Calculated properties

| Formula | Space group | Functional | E_coh [eV per atom] | observed |
|---|---|---|---|---|
| SrCaBr4 | P2/m | AFQMC | 3.909 | - |
| BSe | R-3m | AFQMC | 4.577 | - |
| B1 BaO | - | AFQMC | 5.108 | cohesive energy 5.0837 eV per atom (0 K) |
| B2NP | P-4m2 | AFQMC | 5.527 | - |
| KPN2 | Fd-3m | AFQMC | 4.127 | - |
| CaPbTe2 | R-3m | AFQMC | 3.629 | - |
| CaMg2Se2S | Imm2 | AFQMC | 3.999 | - |
| KInI2 | R3m | AFQMC | 2.670 | - |
| Sr2AlAsO6 | Fm-3m | AFQMC | 5.399 | - |
| ZnGaAsS | R3m | AFQMC | 3.273 | - |
| H3OCl | R3m | AFQMC | 3.180 | - |
| MgCaO2 | R-3m | AFQMC | 5.271 | - |
| HgGaTeI | P3m1 | AFQMC | 2.165 | - |
| AuCN | R3m | AFQMC | 4.865 | - |
| CsHF | C2/m | AFQMC | 3.218 | - |
| zinc-blende BeS | - | AFQMC | 4.568 | cohesive energy 199.7 kcal/mol |